r2SCAN+rVV10 run on MnCo2Ge in Fm-3m, As substituting for Co, 1 in 16 finished: electronic density of states near the Fermi level (within about 0.4 eV) = 0.359 states/eV per atom, spin polarisation in the vicinity of the Fermi level = 39.04 %, total spin magnetic moment of the cell = 42.11 μ_B, highest spin moment of any atom = 3.345 μ_B
DFT-r2SCAN run on Au-Ag compound Au3Ag4 in Immm, no. 71, (010) facet, 8.2 Å thick finished: electronic density of states near the Fermi level (within about 0.2 eV) = 0.285 states/eV per atom
optB88-vdW run on cobalt nickel indium antimonide CoNi2InSb in P-6m2, no. 187 (remark: without LO-TO splitting) finished: top zone-centre optical mode = 290 cm-1
PET-OMat-S (machine-learned potential) run on ordered In0.5Ga0.5Sb in Pm, no. 6, neutral Sb-site vacancy (site 1 of 6), supercell size: 24 atoms, reference: pure elements finished: formation energy E_f = 2.12 eV
DFT-r2SCAN run on barium iridium oxide Ba2IrO4 in I4/mmm, no. 139, F atom occupying an O lattice site (next to 1 Ir), sublattice concentration 1/20 finished: substitutional energy = -1.63 eV
DFT-r2SCAN run on strontium iron ruthenium oxide SrFeRuO6 in P312, no. 149 (remark: doubtful: the gap is so narrow that the bands may be inverted) finished: hole eff. mass (directional harmonic avg.) = 3.368 mₑ
DFT-PBEsol run on monoclinic BaIrO3 in C2/m, Sn substituting for Ir (site 2 of 4), 1 in 6 finished: electronic density of states near the Fermi level (within about 0.4 eV) = 0.446 states/eV per atom, spin polarisation in the vicinity of the Fermi level = -9.91 %, total spin magnetic moment of the cell = 2.181 μ_B, highest spin moment of any atom = 0.282 μ_B
HSEsol run on bismuth orthophosphate in Cmcm, no. 63, (100) facet, 10.5 Å thick finished: IP = 8.32 eV
DFT-r2SCAN run on titanium vanadium sulfide Ti2VS3 in P6322, no. 182 finished: formation energy per atom = -1.40 eV atom⁻¹
DFT-PBEsol run on strontium nitride fluoride in Fd-3m, no. 227, (001) facet, 13.2 Å thick finished: calculated E_gap = 1.04 eV
DFT-PBEsol run on α-phosphorus(V) nitride in C2/c, no. 15, O atom occupying a N lattice site (site 2 of 3), sublattice concentration 1/20 finished: calculated energy separation between the highest filled and lowest empty states = 0.820 eV
HISS run on silver copper fluoride Ag3CuF8 in R-3m, no. 166, Zn atom occupying a Cu lattice site, sublattice concentration 1/4 finished: calculated largest gap near EF = 0.977 eV, calculated energy separation between the highest filled and lowest empty states = 0.789 eV, total spin magnetic moment of the cell = 9 μ_B, highest spin moment of any atom = 0.816 μ_B
DFT-PBEsol run on Pt-Ni-Cu compound PtNi2Cu3 in R-3m, no. 166, (0001) facet, 18.8 Å thick finished: net spin moment = 0.14 μ_B/atom
DFT-r2SCAN run on copper(II) hexafluorozirconate in C2/m, no. 12, (001) facet, 12.4 Å thick finished: conduction band minimum below the vacuum level = 7.18 eV
DFT-HSE06 run on tantalum manganese telluride TaMnTe2, free-standing 2D crystal finished: electronic density of states near the Fermi level (within about 0.4 eV) = 0.261 states/eV per atom, spin polarisation in the vicinity of the Fermi level = -14.20 %, highest spin moment of any atom = 3.148 μ_B
DFT-PBEsol run on Pd2AuCuSn4, (10-10) film, about 11 Å thick finished: lattice constant a = 4.121 Å, lattice constant b = 10.85 Å, average nearest-neighbor distance ⟨dNN⟩ = 2.661 Å, geometric thickness (center to center of the outermost atoms) = 9.335 Å